First-principles data

FeWO$_{4}$Cl [Pmmn, #59], moments aligned ↑↑↓↓ by r²SCAN+rVV10 -> net moment 0.00 μB/atom
VMoF$_{6}$ [I4/mmm, #139] by N12 -> net moment 0.62 μB/atom
Mn$_{2}$CuGa [P4/mmm, #123] by TM -> net moment 1.43 μB/atom
Ti$_{2}$CoMg [F$\bar{4}$3m, #216], keeping the Mn$_{2}$CoMg lattice by DFT (LDA) -> net moment 0.00 μB/atom
PuGe$_{3}$ [P4/mmm, #123] by DFT-PBEsol -> net moment 0.00 μB/atom
TiFeSe2F2 [Pm] by rev-vdW-DF2 -> net moment 0.66 μB/atom
HfV$_{3}$O$_{8}$ [C2/m, #12] by HSE03 -> net moment 0.25 μB/atom
NbV$_{3}$Se$_{6}$Te$_{2}$ [P3m1, #156] by r²SCAN+D3(BJ) -> net moment 0.32 μB/atom
VPt$_{7}$ [Fm$\bar{3}$m, #225], P = 4 GPa by DFT-r2SCAN (remark: doubtful) -> net moment 0.22 μB/atom
Ba$_{2}$CoPO$_{6}$ [Fm$\bar{3}$m, #225], keeping the Sr$_{2}$CoPO$_{6}$ lattice by DFT-r2SCAN -> net moment 0.40 μB/atom
MgFePd$_{6}$ [P4/mmm, #123], biaxially strained by +2% in the (001) plane by DFT-r2SCAN -> net moment 0.57 μB/atom
MnRh$_{2}$Ga [Fm$\bar{3}$m, #225] by OFR2 -> net moment 1.03 μB/atom
Zr2VN3 [Immm], +1% uniaxial strain along [100] by DFT-r2SCAN -> net moment 0.34 μB/atom
CaFe$_{2}$Si$_{2}$ [I4/mmm, #139] by DFT-HSE06 -> net moment 0.46 μB/atom
MnIrCoAl [P4/nmm, #129], uniaxial strain ∥ [001]: +0.8% by rVV10 -> net moment 1.05 μB/atom
Mn$_{2}$Mo$_{3}$Pt$_{2}$Ni$_{3}$ [P4/mmm, #123], biaxially strained by -2% in the (110) plane by BEEF-vdW -> net moment 0.77 μB/atom